Compound & Symmetry & Functional & Result \\
\hline
In2CrPuO8 & Cmmm & r²SCAN+U & electrons per atom (filled shells, Pu 6d) 1.5; band centre from the valence band top (filled shells, Pu 6d) -4.25 eV; electrons per atom (filled shells, Pu 5f) 4.7; band centre from the valence band top (filled shells, Pu 5f) -2.30 eV; electrons per atom (filled shells, O 2p) 4.7; band centre from the valence band top (filled shells, O 2p) -3.06 eV \\
Br6CaRbSb & P312, No. 149 & r²SCAN+rVV10 & electrons per atom (filled shells, Rb 4p) 6.0; band centre from the valence band top (filled shells, Rb 4p) -9.57 eV; electrons per atom (filled shells, Sb 5s) 2.0; band centre from the valence band top (filled shells, Sb 5s) -7.32 eV; electrons per atom (filled shells, Sb 5p) 2.1; electrons per atom (filled shells, Br 4p) 5.5 \\
Au6Zn & R-3m, No. 166 & DFT (r2SCAN) & electrons per atom (filled shells, Au 5d) 9.8; band centre from the Fermi level (filled shells, Au 5d) -4.48 eV; electrons per atom (filled shells, Zn 3d) 10; band centre from the Fermi level (filled shells, Zn 3d) -7.76 eV \\
F5KSb & Cm, No. 8 & DFT (r2SCAN) & electrons per atom (filled shells, F 2p) 5.6; band centre from the valence band top (filled shells, F 2p) -3.51 eV \\
NiCo2Mn3(PO4)6 & P1 & r²SCAN+U & electrons per atom (filled shells, P 3p) 1.0; band centre from the valence band top (filled shells, P 3p) -5.66 eV; electrons per atom (filled shells, O 2p) 5.0; band centre from the valence band top (filled shells, O 2p) -3.53 eV \\
NTlYb3 & Pm-3m, No. 221 & DFT (r2SCAN) & electrons per atom (filled shells, Yb 5d) 1.5; band centre from the Fermi level (filled shells, Yb 5d) -2.36 eV; electrons per atom (filled shells, Yb 4f) 13.5; band centre from the Fermi level (filled shells, Yb 4f) -0.77 eV; electrons per atom (filled shells, Tl 6s) 1.1; band centre from the Fermi level (filled shells, Tl 6s) -6.62 eV \\
As2SSc6Se3 & C2/m, No. 12 & DFT (r2SCAN) & electrons per atom (filled shells, Sc 3d) 1.9; band centre from the Fermi level (filled shells, Sc 3d) -3.32 eV; electrons per atom (filled shells, As 4s) 1.6; band centre from the Fermi level (filled shells, As 4s) -11.77 eV; electrons per atom (filled shells, As 4p) 4.1; band centre from the Fermi level (filled shells, As 4p) -3.58 eV \\
Al3Cu2FeSc2Zr & Amm2, No. 38 & DFT (r2SCAN) & electrons per atom (filled shells, Cu 3d) 9.7; band centre from the Fermi level (filled shells, Cu 3d) -3.50 eV; electrons per atom (filled shells, Al 3p) 2.6; band centre from the Fermi level (filled shells, Al 3p) -2.86 eV \\
InMn2Pt5 & Pbam, No. 55 & DFT (r2SCAN) & electrons per atom (filled shells, In 5p) 2.4; band centre from the Fermi level (filled shells, In 5p) -4.31 eV \\
BaGaB4O8(OH)·H2O & P-1, No. 2 & DFT (r2SCAN) & electrons per atom (filled shells, H 1s) 0.4; band centre from the valence band top (filled shells, H 1s) -6.35 eV; electrons per atom (filled shells, B 2p) 1.1; band centre from the valence band top (filled shells, B 2p) -4.62 eV; electrons per atom (filled shells, O 2p) 5.0; band centre from the valence band top (filled shells, O 2p) -2.78 eV \\
Al2C2NbTi3 & P3m1, No. 156 & DFT (r2SCAN) & electrons per atom (filled shells, Ti 3d) 2.8; band centre from the Fermi level (filled shells, Ti 3d) -2.22 eV; electrons per atom (filled shells, Nb 4d) 4.1; band centre from the Fermi level (filled shells, Nb 4d) -2.76 eV; electrons per atom (filled shells, Al 3p) 2.3; band centre from the Fermi level (filled shells, Al 3p) -2.56 eV \\
Br3CoRb & P6_3/mmc, No. 194 & r²SCAN+U+rVV10 & electrons per atom (filled shells, Rb 4p) 6.0; band centre from the valence band top (filled shells, Rb 4p) -9.61 eV; electrons per atom (filled shells, Co 3d) 7.3; band centre from the valence band top (filled shells, Co 3d) -3.39 eV; electrons per atom (filled shells, Br 4p) 5.6; band centre from the valence band top (filled shells, Br 4p) -1.71 eV \\
La4AuSe3 & P2/c & r²SCAN+rVV10 & electrons per atom (filled shells, La 5d) 2.2; band centre from the Fermi level (filled shells, La 5d) -2.75 eV; electrons per atom (filled shells, La 4f) 0.2; band centre from the Fermi level (filled shells, La 4f) -2.65 eV; electrons per atom (filled shells, Au 5d) 9.5; band centre from the Fermi level (filled shells, Au 5d) -5.17 eV \\
Pd6SnBi & P4/mmm & DFT (r2SCAN) & electrons per atom (filled shells, Pd 4d) 9.3; band centre from the Fermi level (filled shells, Pd 4d) -3.07 eV; electrons per atom (filled shells, Sn 5s) 1.4; band centre from the Fermi level (filled shells, Sn 5s) -8.01 eV; electrons per atom (filled shells, Sn 5p) 2.4; band centre from the Fermi level (filled shells, Sn 5p) -4.65 eV \\
GaHf4Si & P4/mcc, No. 124 & DFT (r2SCAN) & electrons per atom (filled shells, Hf 5d) 3.0; band centre from the Fermi level (filled shells, Hf 5d) -1.41 eV; electrons per atom (filled shells, Ga 4s) 1.0; band centre from the Fermi level (filled shells, Ga 4s) -6.62 eV; electrons per atom (filled shells, Ga 4p) 2.5; band centre from the Fermi level (filled shells, Ga 4p) -2.42 eV \\
Ce2Li3Se6Y & C2/m, No. 12 & DFT (r2SCAN) & electrons per atom (filled shells, Ce 5d) 1.8; electrons per atom (filled shells, Ce 4f) 1.2; band centre from the valence band top (filled shells, Ce 4f) -0.23 eV; electrons per atom (filled shells, Y 4d) 1.7; electrons per atom (filled shells, Se 4p) 4.8; band centre from the valence band top (filled shells, Se 4p) -2.86 eV \\
Cu2Pd5Pt5 & C2/m, No. 12 & DFT (r2SCAN) & electrons per atom (filled shells, Pd 4d) 9.3; band centre from the Fermi level (filled shells, Pd 4d) -2.82 eV; electrons per atom (filled shells, Pt 5d) 9.0; band centre from the Fermi level (filled shells, Pt 5d) -3.13 eV; electrons per atom (filled shells, Cu 3d) 9.7; band centre from the Fermi level (filled shells, Cu 3d) -2.14 eV \\
Sr2Zn17 & R-3m, No. 166 & DFT (r2SCAN) & electrons per atom (filled shells, Zn 3d) 10; band centre from the Fermi level (filled shells, Zn 3d) -7.62 eV \\
La3MgO & Pm-3m & r²SCAN+rVV10 & electrons per atom (filled shells, La 5d) 2.2; band centre from the Fermi level (filled shells, La 5d) -1.18 eV; electrons per atom (filled shells, La 4f) 0.1; band centre from the Fermi level (filled shells, La 4f) -2.04 eV; electrons per atom (filled shells, O 2p) 4.7; band centre from the Fermi level (filled shells, O 2p) -5.20 eV \\
C14H14N4O4Zn & Cc & r²SCAN+rVV10 & electrons per atom (filled shells, Zn 3d) 9.9; band centre from the valence band top (filled shells, Zn 3d) -4.69 eV; electrons per atom (filled shells, C 2p) 2.7; band centre from the valence band top (filled shells, C 2p) -5.27 eV; electrons per atom (filled shells, O 2p) 4.8; band centre from the valence band top (filled shells, O 2p) -3.28 eV \\
BCo2RuZr & P4/mmm, No. 123 & DFT (r2SCAN) & electrons per atom (filled shells, B 2p) 2.7; band centre from the Fermi level (filled shells, B 2p) -4.73 eV \\
Au2EuO16S4 & C2/m, No. 12 & DFT (r2SCAN) & electrons per atom (filled shells, S 3p) 1.2; band centre from the Fermi level (filled shells, S 3p) -8.06 eV; electrons per atom (filled shells, O 2p) 4.8; band centre from the Fermi level (filled shells, O 2p) -4.91 eV \\
Bi3Cs3In2 & Cmcm, No. 63 & r²SCAN+rVV10 & electrons per atom (filled shells, Cs 5p) 5.9; band centre from the Fermi level (filled shells, Cs 5p) -9.88 eV; electrons per atom (filled shells, In 5s) 1.3; band centre from the Fermi level (filled shells, In 5s) -5.45 eV; electrons per atom (filled shells, In 5p) 1.9; electrons per atom (filled shells, Bi 6s) 1.7 \\
CuLi4O6Os & C2, No. 5 & r²SCAN+U & electrons per atom (filled shells, Cu 3d) 9.2; band centre from the valence band top (filled shells, Cu 3d) -3.82 eV; electrons per atom (filled shells, Os 5d) 5.1; band centre from the valence band top (filled shells, Os 5d) -5.34 eV; electrons per atom (filled shells, O 2p) 5.1; band centre from the valence band top (filled shells, O 2p) -3.66 eV \\